According to HSE06+D3(BJ), a neutral I vacancy (V_I) in monoclinic ZrCl2I2 (P2/c) (30-atom supercell) has a computed gap between filled and empty levels of 1.535 eV, a net spin moment of the cell of 1 μB and a largest spin moment on one atom of 0.347 μB.
According to PBEsol, the (110) surface of rock salt ZnO (Fm-3m) (slab thickness = 9.1 Å) has a work function of 5.19 eV. Measurements on ZnO (P63mc) find a work function of 4.68 eV.
According to rev-vdW-DF2, a sheet of MnIrCl6 (C2) (2 layers) has a largest spin moment on one atom of 3.756 μB.
At the MACE-MPA-0 (machine-learned potential) level, trigonal SrMgAg2Zn2 (P-3m1) shows a volume of 22.3 Å³/atom.
At the r2SCAN level, Nb-site Sc (Sc_Nb) in monoclinic VNb2TaO8 (P2/m) (site fraction 1/4) shows a substitution energy of -3.45 eV.
At the HSE12s level, the (001) surface of VGe2O6 (C2/c) (5.2 Å film) shows a largest spin moment on one atom of 0.170 μB.
According to HSE06, orthorhombic RaAg2SnS4 (I222) has a computed widest gap near the Fermi level of 1.520 eV and a computed gap between filled and empty levels of 1.520 eV.
At the HSE06 level, the (010) surface of monoclinic Ba2Zn2PAsO (Cm) (slab thickness = 10.1 Å) shows a computed band gap of 1.66 eV.